Formula & Space group & System & Theory & Remark & Result \\
\hline
monoclinic HfO2 & P21/c & Y on Hf's site next to interstitial Cu, charge +1, spin 1/2, about C1 symmetry, nucleus: O with 1 Cu at 1.91 Å and 3 Hf at 2.13 to 2.19 Å, 1.91 Å from the atom with the most spin & HSE & - & ¹⁷O isotropic hyperfine coupling constant -33.1 MHz; ¹⁷O dipolar hyperfine coupling T (A∥ = a$_{iso}$ + 2T) -16.8 MHz; ¹⁷O NQCC -3.16 MHz; η 0.53; Voronoi spin population of the atom 0.091 electrons; net s-electron spin within the atom's projector augmented-wave sphere 0.004 electrons \\
aqueous cleavage of the Si-N bond of Si(OPO(OH)2)(OH)2-NHSiH3 (a cluster model of nitride in phosphoric acid) by HF with H3PO4 & - & 1 M pre-complexed etchant, +3 explicit H2O, associative route, alternative to the lowest route found & r2SCAN-D4/SMD//B3LYP-D4 & this method missed its lab check; ωB97M-V's Si-N barriers are far below those from measured etch rates & largest free energy barrier at 25 °C measured from the reactants or any preceding minimum 25.0 kJ/mol \\
O at an interstitial site near the interface between (11$\bar{2}$0)-oriented 4H-SiC and its SiO$_{2}$ overlayer & - & in 4H-SiC at 7.4 Å from interface 2, charge-dependent bonding: 1 C + 2 Si (+2), 4 Si (-2) & TASK & one site in one model; a metastable level in HSE06; its depth differs with its charge; the same calculation in HSE06 missed its lab check & E$_{t}$ − E$_{v}$ (-1/-2), 4H-SiC 1.01 eV \\
clean Ge(111)-2×2 adatom surface & - & neutral N atom on Ge's site, surface cell area 1.66 nm² & RPBE//r2SCAN+rVV10 & r2SCAN+rVV10 missed its lab check; may include the trapping of the dopant's carrier & energy of segregation from the sixth to the first (top) atomic layer at a threefold site, negative when favourable -1.44 eV; E(layer 3) − E(layer 6) -0.79 eV \\
bare β-Si$_{3}$N$_{4}$ (0001) surface & - & N atom (bonded to 2 C and Ta) of intact adsorbed Ta(NtBu)(NEt2)3, at a coverage of 0.67/nm² & PBEsol ΔSCF on r2SCAN+rVV10 geometries & its lab check passed, but had no case like this; the surface is metastable, as it has a lower form & BE(N 1s) relative to E$_{vac}$ of the surface prior to adsorption (single-line experimental calibration) 404.35 eV; E$_{B}$(N 1s) − E$_{B}$(substrate N 1s) 1.54 eV \\
the gas-phase dissociation Ti(MeCp)H3⁻ → TiH3⁻ + MeCp & - & - & ωB97M-V//ωB97X-D3(BJ) & not checked against measurements; unsure, as CCSD(T) disagrees & dissociation energy (T = 0 K) 3.78 eV \\
In2O3 (Ia-3) with H on 1.04% of the O sites (4.8×10²⁰ cm⁻³) & - & periodic array of neutral dopants, at the undoped r2SCAN lattice, no spin-orbit coupling & TASK on r2SCAN geometries & the same calculation in HSE06 missed its lab check & shift of the absorption onset to higher energy on filling the rigid bands of the undoped host with as many electrons 0.768 eV; optical mass m$_{opt}$ of the unperturbed host bands filled to the same electron concentration 0.345 m0; ħω_p (unscreened, undoped host in the RBA, equal electron density) 1.38 eV \\
bare Cu(110) & - & ordered monolayer of the phosphonic acid C10H6F17O3P (R-PO(OH)2 → RPO3H* + ½ H2, R = 1H,1H,2H,2H-perfluorodecyl), 3.19 molecules per nm², 2 per cell & optB88-vdW on rev-vdW-DF2 geometries & not checked against measurements; noisy by about 0.05 eV & WF of the uncoated surface 4.78 eV \\
splitting of surface-bound CoH(PF$_{3}$)$_{4}$ into adsorbed Co(PF$_{3}$)$_{4}$ and one hydrogen adatom on the silicon-terminated (111) face of CoSi$_{2}$ precovered with 6.1 cobalt atoms per square nanometer & - & 1.49 nm² surface supercell & harmonic transition-state theory on r2SCAN+rVV10//rev-vdW-DF2 & the same calculation in rev-vdW-DF2 missed its lab check on clean surfaces' barriers; the barrier may be far too high, as the path may not begin at the reactant's lowest pose; may include the slab's own magnetism; the program warned about an electronic state; only an estimate, as no saddle converged; may be too fast, as any rise to the separated fragments isn't counted & log₁₀ of the surface reaction probability per collision from the gas phase at 300 °C 0.0 \\
polar Pca21 ZrO$_{2}$ containing 6.25 Al atoms per 100 cation sites and 1.56 compensating vacancies per 100 O sites (dopants successively filling adjacent cation sheets normal to [001]) & - & homogeneous switching via polar/spacer layer exchange, stress-free Zr$_{30}$Al$_{2}$O$_{63}$ cell & GGA-PBEsol & the same calculation in r2SCAN+rVV10 missed its lab check; real films switch at far lower fields & intrinsic coercive field from max. dE/dP along the path, forward switching 7.7 MV/cm; intrinsic switching field from the maximum slope of the energy path, backward 3.6 MV/cm \\
Sr-Ge co-doped wurtzite AlN with 12.5% Sr and 12.5% Ge on the cation sites & - & zero stress, one Al$_{36}$Sr$_{6}$Ge$_{6}$N$_{48}$ SQS supercell, coherent switching path through the planar layered-hexagonal structure & GGA-PBEsol & the same calculation in r2SCAN+rVV10 missed its lab check; real films switch at far lower fields & intrinsic coercive field from max. dE/dP along the path, forward switching 36.1 MV/cm; intrinsic switching field from the maximum slope of the energy path, backward 33.7 MV/cm \\
gas-phase silyl group transfer between VCl$_{4}$ and SiH$_{4}$ producing V(SiH$_{3}$)Cl$_{3}$ and HCl & - & - & PW6B95-D3(BJ)//ωB97X-D3(BJ) & not checked against measurements & doublet TS enthalpy relative to isolated reactants (T = 298 K) 150.0 kJ/mol \\
the gas-phase dissociative ionization e⁻ + As(CF3)2 → As(CF3) + CF3⁺ + 2 e⁻ & - & - & CCSD(T)//ωB97X-D3(BJ) & not checked against measurements & thermodynamic energy threshold E$_{thr}$ at 0 K 11.46 eV \\
the reaction SiCl4* → SiCl3* + Cl* on Si-terminated PtSi(011) (axes b < a < c) precovered with 5.7 Cl per nm² & - & 1.58 nm² cell & harmonic transition-state theory on rev-vdW-DF2 & this method missed its lab check on clean surfaces' barriers; the barrier may be too high, as the path starts above the reactants' lowest state; the saddle has no imaginary mode on a rigid slab; the layer rearranges into a higher form than its reference, and a lower one may exist; may be too fast, as any rise to the separated fragments isn't counted & log10 of the reactive sticking probability at 300 °C, assuming no blocking by the layer -20.2 \\
amorphous In-Ga-Zn-O (In:Ga:Zn = 10:1:1) & - & O atom (bonded to 3 In; 3.32 Å from the defect) at an O vacancy holding one H (charge +1; as H on metal; the missing O was bonded to 3 In and 1 Zn; nearest metals In at 2.2 Å, In at 2.3 Å, Zn at 2.7 Å, In at 2.7 Å and Zn at 3.6 Å) & r²SCAN & such values missed their lab check; a learned potential made the glass & ¹⁷O NMR quadrupolar coupling parameter C_Q 3.10 MHz; quadrupole asymmetry parameter η 0.71 \\
reaction WO2Cl2(g) + 3/11 chd(g) → W(s) + 3/11 CO2(g) + 15/11 CO(g) + 2 HCl(g) + 1/11 H2O(g) & - & chd: 1,3-cyclohexadiene & ωB97M-V with measured sublimation enthalpies & this method missed its lab check & reaction enthalpy at 298 K 1.64 eV \\
LaF$_{3}$(s) & P-3c1 & etch reaction LaF3(s) + 2 Htfac(g) → LaF(tfac)2(g) + 2 HF(g) (tfac = trifluoroacetylacetonate) & ωB97M-V//r2SCAN+rVV10 & only r2SCAN+rVV10 has a lab check's verdict & overall ΔE per removed atom 3.78 eV \\
Bi-doped β-Ga$_{2}$O$_{3}$ (C2/m, 1.67% of Ga sites substituted, 6.3×10²⁰ cm⁻³) & - & ordered neutral dopants, site CN = 6 (O neighbors), undoped-host lattice (r2SCAN), w/o SOC & TASK on r2SCAN geometries & not checked against measurements & ΔE$_{VBM}$ (doped minus undoped, host cores aligned) -0.003 eV; spectral weight P$_{Km}$(k) of the valence band edge state 96 %; Bi contribution to the valence band maximum 0.1 %; shift of the conduction band minimum on doping, referenced to the host atomic cores 0.139 eV; fraction of spectral weight preserved at the conduction band edge 90 %; projection of the CBM state onto Bi 1.2 % \\
a-Ga-Zn-O (cation ratio Ga:Zn = 1:1) & - & Ga atom (bonded to 4 O; 3.77 Å from the defect) at an O vacancy (charge +2; the missing O was bonded to 2 Ga and 1 Zn; nearest metals Ga at 1.7 Å, Ga at 2.0 Å, Zn at 2.3 Å, Ga at 2.6 Å and Ga at 2.7 Å) & LAK on r2SCAN geometries & such values missed their lab check; a learned potential made the glass & gallium-71 quadrupolar coupling C_Q -20.8 MHz \\
Al$_{3}$Zr & Pm$\bar{3}$m & interstitial carbon atom paired with an aluminum vacancy defect ($\mathrm{C_{i}}$–$\mathrm{Vac_{Al}}$) & GGA-PBEsol & not checked against measurements & formation energy above that of the most favorable C site, at the Al-rich extreme where the formation energy of a native defect falls to zero 0.86 eV; formation energy above that of the most favorable C site, at the Zr-rich extreme where the formation energy of a native defect falls to zero 0.41 eV; formation energy relative to the most stable C site, at the midpoint of the chemical potential range 0.64 eV \\
solid Ag(C10H10F7O2)(PEt3) (C10H10F7O2 has SMILES CC(C)(C)C(=O)C=C([O-])C(F)(F)C(F)(F)C(F)(F)F) & - & molecular crystal, space group Pbcn, 8 formula units per primitive cell & rev-vdW-DF2 & this method missed its lab check on differences between like compounds; melting and decomposition are ignored; this method overstates metal-organics' vapor pressures, on average over tenfold; a very soft mode may overstate the entropy and pressure; this functional's sublimation energies depend on the pseudopotentials & log₁₀(P$_{sat}$/Pa) at 100 °C 0.0 \\
gaseous n-Si4H10 & - & name: tetrasilane & binary-encounter-Bethe (BEB) theory on G0W0 levels//ωB97X-D3(BJ) & not checked against measurements & total ionization cross section at an incident electron energy of 12 eV 0.750 Å²; total ionization cross section at an incident electron energy of 15 eV 3.71 Å²; total ionization cross section at an incident electron energy of 20 eV 8.71 Å²; total ionization cross section at an incident electron energy of 30 eV 15.0 Å²; total ionization cross section at an incident electron energy of 50 eV 18.3 Å²; total ionization cross section at an incident electron energy of 70 eV 18.2 Å² \\
4H-SiC & - & titanium atom occupying a silicon lattice site paired with an interstitial hydrogen atom ($\mathrm{Ti_{Si}}$–$\mathrm{H_{i}}$), 4H polytype, charge 0, spin 1/2, on the quasi-cubic site of Si, about Cs symmetry, nucleus: Si with 4 C at 1.84 to 1.93 Å, 2.83 Å from the atom with the most spin & r2SCAN on HSE06 geometries & this charge is never the stable one & Voronoi spin population of the atom 0.017 electrons \\
the reaction H2O* → OH* + H* on Ir(111) precovered with 1.9 hfac per nm² & - & 1.61 nm² cell, hfac: hexafluoroacetylacetonate & rev-vdW-DF2 & this method missed its lab check on clean surfaces' barriers; the layer rearranges into a higher form than its reference, and a lower one may exist & E$_{a}$ from the adsorbed reactant 1.04 eV; E$_{a}$ of the reverse step, with the products adsorbed apart as the reference 0.52 eV \\